{"formula": "hexagonal InTaS₂", "sg": "P-6m2", "xc": "r2SCAN meta-GGA", "modulus of elasticity in shear [GPa]": 32, "Young's modulus E [GPa]": 81}
{"formula": "tetragonal TiCo₄Be₃", "sg": "P4/mmm", "xc": "DFT (PBEsol)", "modulus of elasticity in shear [GPa]": 119, "Young's modulus E [GPa]": 300}
{"formula": "cubic Lu₂Mn₂O₇", "sg": "Fd-3m", "xc": "r2SCAN+U", "modulus of elasticity in shear [GPa]": 126, "Young's modulus E [GPa]": 317}
{"formula": "orthorhombic ThPo₄Te", "sg": "Cmcm", "xc": "r2SCAN+D4", "modulus of elasticity in shear [GPa]": 6, "Young's modulus E [GPa]": 17}
{"formula": "rhombohedral MgGe₃Te₄", "sg": "R3m", "xc": "r2SCAN+rVV10", "modulus of elasticity in shear [GPa]": 28, "Young's modulus E [GPa]": 70}
{"formula": "monoclinic Ti₂NbO₅N", "sg": "P2₁/c", "xc": "r2SCAN meta-GGA", "modulus of elasticity in shear [GPa]": 105, "Young's modulus E [GPa]": 271}
{"formula": "rhombohedral Rh₈Zn₃Si₅", "sg": "R3", "xc": "r2SCAN meta-GGA", "modulus of elasticity in shear [GPa]": 64, "Young's modulus E [GPa]": 173}
{"formula": "rhombohedral Pt₄Ge₃Sb₂Te₃", "sg": "R3", "xc": "r2SCAN+rVV10", "modulus of elasticity in shear [GPa]": 74, "Young's modulus E [GPa]": 185}
{"formula": "La-123 (Ba₂LaCu₃O₇)", "xc": "r2SCAN meta-GGA", "modulus of elasticity in shear [GPa]": 62, "Young's modulus E [GPa]": 160}
{"formula": "cubic Ni₂Al₃Ge", "sg": "Pn-3m", "xc": "r2SCAN meta-GGA", "modulus of elasticity in shear [GPa]": 61, "Young's modulus E [GPa]": 159}
{"formula": "monoclinic In₄Te₇Se₃", "sg": "Pm", "xc": "r2SCAN+rVV10", "modulus of elasticity in shear [GPa]": 17, "Young's modulus E [GPa]": 41}
{"formula": "Mg2ZnO3", "sg": "Immm", "xc": "r2SCAN meta-GGA", "modulus of elasticity in shear [GPa]": 110, "Young's modulus E [GPa]": 274}
{"formula": "monoclinic Cu₂Te", "sg": "C2/m", "xc": "r2SCAN meta-GGA", "modulus of elasticity in shear [GPa]": 16, "Young's modulus E [GPa]": 39}
{"formula": "LaRhSi", "sg": "P213", "xc": "r2SCAN meta-GGA", "modulus of elasticity in shear [GPa]": 19, "Young's modulus E [GPa]": 55}
{"formula": "rhombohedral LiBa₃CeMgCd₄As₇", "sg": "R3m", "xc": "r2SCAN meta-GGA", "modulus of elasticity in shear [GPa]": 32, "Young's modulus E [GPa]": 79}
{"formula": "tetragonal Ta₂Fe₄GaAl", "sg": "P4/mmm", "xc": "DFT (PBEsol)", "modulus of elasticity in shear [GPa]": 143, "Young's modulus E [GPa]": 358}
{"formula": "trigonal Cu₂MgTe₂", "sg": "P-3m1", "xc": "r2SCAN meta-GGA", "modulus of elasticity in shear [GPa]": 24, "Young's modulus E [GPa]": 63}
{"formula": "tetragonal Cd₄Mn₅Te₉", "sg": "I-4m2", "xc": "r2SCAN+rVV10", "modulus of elasticity in shear [GPa]": 12.5, "Young's modulus E [GPa]": 34.3}
{"formula": "orthorhombic AlGePN₄", "sg": "I2₁2₁2₁", "xc": "r2SCAN meta-GGA", "modulus of elasticity in shear [GPa]": 124, "Young's modulus E [GPa]": 316}
{"formula": "wurtzite BeO", "sg": "P6₃mc", "xc": "r2SCAN meta-GGA", "modulus of elasticity in shear [GPa]": 167, "Young's modulus E [GPa]": 402, "measured": "shear modulus = 159 GPa (298 K, polycrystal average from single-crystal values), Young's modulus = 300 GPa (ceramic)"}
{"formula": "ThNiZn12", "sg": "Fm-3c", "xc": "DFT-LDA", "modulus of elasticity in shear [GPa]": 62, "Young's modulus E [GPa]": 159}
{"formula": "triclinic SiB₆As", "sg": "P-1", "xc": "r2SCAN+rVV10", "modulus of elasticity in shear [GPa]": 130, "Young's modulus E [GPa]": 307}
{"formula": "orthorhombic Ir₄BeSi₂", "sg": "Pnma", "xc": "r2SCAN meta-GGA", "modulus of elasticity in shear [GPa]": 108, "Young's modulus E [GPa]": 285}
{"formula": "tetragonal HgTaO₃", "sg": "P-4c2", "xc": "r2SCAN meta-GGA", "modulus of elasticity in shear [GPa]": 74, "Young's modulus E [GPa]": 186}
{"formula": "trigonal Na₂CaTi₃W₃FeCo₅As₉", "sg": "P31m", "xc": "r2SCAN meta-GGA", "modulus of elasticity in shear [GPa]": 55, "Young's modulus E [GPa]": 140}
{"formula": "wurtzite AgBr", "sg": "P63mc", "xc": "r2SCAN meta-GGA", "modulus of elasticity in shear [GPa]": 2, "Young's modulus E [GPa]": 7, "measured": "AgBr (Fm-3m): shear modulus = 8.7 GPa (treated as isotropic solid), Young's modulus = 25.3 GPa"}
{"formula": "hexagonal V₅CN₄", "sg": "P-6m2", "xc": "r2SCAN meta-GGA", "modulus of elasticity in shear [GPa]": 245, "Young's modulus E [GPa]": 593}
{"formula": "rhombohedral ZrTi₂B₄C", "sg": "R-3m", "xc": "r2SCAN meta-GGA", "modulus of elasticity in shear [GPa]": 234, "Young's modulus E [GPa]": 535}
{"formula": "trigonal Sc₆SeS₅", "sg": "P-3m1", "xc": "r2SCAN meta-GGA", "modulus of elasticity in shear [GPa]": 56, "Young's modulus E [GPa]": 142}
{"formula": "orthorhombic Au₂Cd₃", "sg": "Cmcm", "xc": "r2SCAN meta-GGA", "modulus of elasticity in shear [GPa]": 22, "Young's modulus E [GPa]": 61}
{"formula": "Li3ScTi4Co2Ni3Ge5", "sg": "C2", "xc": "r2SCAN meta-GGA", "modulus of elasticity in shear [GPa]": 92, "Young's modulus E [GPa]": 226}
{"formula": "hexagonal TiAl₂B₆", "sg": "P6/mmm", "xc": "r2SCAN meta-GGA", "modulus of elasticity in shear [GPa]": 147, "Young's modulus E [GPa]": 359}